When Bi on a lattice site adjacent to Te on a lattice site in Si (overall spin moment 0 μB when the defect charge is +3, 1 μB when it is +2) is calculated with DD-r2SCAN + one-dimensional multiphonon theory with HSE06 coupling (remark: one charge is never the lowest (negative U); the pair isn't bound at some charges; such values missed their lab check badly, and real capture can be far faster), the direct multiphonon capture cross-section at 300 K (hole capture at charge +2) is 3.3e-18 cm².
When a Be-on-Ga substitution adjacent to a vacancy on the O sublattice in monoclinic Ga₂O₃ (with the Ga site 4-coordinated by O (⟨d⟩ = 1.84 Å) and the O site 3-coordinated by Ga (⟨d⟩ = 1.91 Å), net spin moment 1 μ_B at q = 0, 0 μ_B at q = -1, q = -1 metastable) is calculated with HSE06 + one-dimensional multiphonon theory (remark: one charge is never the lowest (negative U); the host also self-traps holes; other routes probably dominate; such values missed their lab check badly, and real capture can be far faster), the direct multiphonon capture cross-section at 300 K (hole capture at charge -1) is 2.4e-21 cm², the direct multiphonon capture cross-section at 150 K (hole capture at charge -1) is 9.7e-23 cm², the direct multiphonon capture cross-section at 450 K (hole capture at charge -1) is 3.6e-20 cm², the direct multiphonon capture coefficient at 300 K (hole capture at charge -1) is 1.4e-14 cm³/s and the activation energy of the capture cross-section near 300 K (hole capture at charge -1) is 0.16 eV.
When an Al-on-Si substitution adjacent to a vacancy on the C sublattice in 4H-SiC (on the hexagonal site of Si and the quasi-cubic site of C, magnetic moment 0 μB at charge -1 and 1 μB at charge -2, metastable configuration at charge -1) is calculated with HISS + one-dimensional multiphonon theory with HSE06 coupling (remark: the spin is unsure; a lower electronic state was found; depends on where the coupling is taken; such values missed their lab check badly, and real capture can be far faster), the direct multiphonon capture cross-section at 300 K (electron capture at charge -1) is 1.5e-20 cm².
When a N-on-O substitution adjacent to a N-on-O substitution in monoclinic HfO₂ (P2₁/c) (4-fold Hf-coordinated O site (mean distance 2.20 Å) and 4-fold Hf-coordinated O site (mean distance 2.20 Å), total magnetic moment 1 μB for q = -1 and 0 μB for q = -2, metastable configuration for q = -2) is calculated with r2SCAN + one-dimensional multiphonon theory with HSE06 coupling (remark: one charge is never the lowest (negative U); the pair isn't bound at some charges; the host also self-traps holes; from an extrapolated curve; other routes probably dominate; depends on where the coupling is taken; such values missed their lab check badly, and real capture can be far faster), the direct multiphonon capture cross-section at 300 K (hole capture at charge -2) is 2.6e-17 cm².